In the lab, As (grey, rhombohedral, R-3m) at ambient pressure shows a density of 5700 kg/m³, or 5.7 g/cm³. Calculations on arsenic (space group No. 229) (at p = 0.5 GPa) with DFT (PBE) yield an a-axis lattice constant of 3.356 angstrom, a mass per unit volume of 6.584 g/cm^3, an average nearest-neighbour interatomic distance of 2.906 angstrom and a ⟨d$_{NN}$⟩ (As site, 8-fold coordination) of 2.906 angstrom.
With DFT (PBE), we obtain for intermetallic Ti$_4$Co$_5$Ni (space group No. 123) an a-axis lattice constant of 3.002 angstrom, a c-axis length of 14.10 angstrom, a mass per unit volume of 7.118 g/cm^3, an average nearest-neighbour interatomic distance of 2.527 angstrom, a shortest Co nearest-neighbour distance of 2.471 angstrom and a maximum first-shell bond length around cobalt of 3.002 angstrom.
With r2SCAN meta-GGA, we obtain for Ba$_3$TaTi$_2$O$_9$ (barium tantalum titanium oxide) (space group No. 123) ((001) biaxial strain, ε = -1%) an a-axis lattice constant of 3.994 angstrom, a c-axis length of 12.25 angstrom, a mass per unit volume of 7.074 g/cm^3, an average nearest-neighbour interatomic distance of 2.149 angstrom, a shortest Ta nearest-neighbour distance of 1.997 angstrom and a maximum first-shell bond length around tantalum of 1.999 angstrom.
With DFT-LDA, we obtain for BeCd$_3$Hg$_3$S$_7$ (beryllium cadmium mercury sulfide) (space group No. 160) an a-axis lattice constant of 3.996 angstrom, a c-axis length of 69.59 angstrom, a mass per unit volume of 6.068 g/cm^3 and an average nearest-neighbour interatomic distance of 2.409 angstrom.
Measurements on unstrained NaNiO2 (monoclinic low-temperature form, C2/m) find a density of 4.72 g/cm³. With DFT (PBEsol), we obtain for sodium nickel oxide (space group No. 14) ((001) biaxial strain, ε = +1%) an a-axis lattice constant of 5.457 angstrom, a cell length b of 3.036 angstrom, a c-axis length of 5.007 angstrom, a mass per unit volume of 4.765 g/cm^3, an average nearest-neighbour interatomic distance of 1.999 angstrom and a shortest Na nearest-neighbour distance of 2.281 angstrom.
In the lab, unstrained SiO2 (α-tridymite) shows a density of 2.26 g/cm³. With DFT (PBEsol), we obtain for SiO2 (space group Cmce) (+0.5% uniaxial strain along [010]) an a-axis lattice constant of 9.086 angstrom, a cell length b of 10.25 angstrom, a c-axis length of 9.002 angstrom, a mass per unit volume of 1.903 g/cm^3, an average nearest-neighbour interatomic distance of 1.612 angstrom and a shortest O nearest-neighbour distance of 1.610 angstrom.
With DFT-LDA, we obtain for IrPt (space group R-3m) an a-axis lattice constant of 2.741 angstrom, a c-axis length of 13.28 angstrom, a mass per unit volume of 22.32 g/cm^3 and an average nearest-neighbour interatomic distance of 2.721 angstrom.
With DFT (PBEsol), we obtain for La$_2$MnHfO$_6$ (lanthanum manganese hafnium oxide) (space group No. 123) (at p = 1.5 GPa) an a-axis lattice constant of 3.988 angstrom, a c-axis length of 7.868 angstrom, a mass per unit volume of 8.058 g/cm^3, an average nearest-neighbour interatomic distance of 2.093 angstrom, a shortest Hf nearest-neighbour distance of 1.994 angstrom and a maximum first-shell bond length around hafnium of 2.034 angstrom.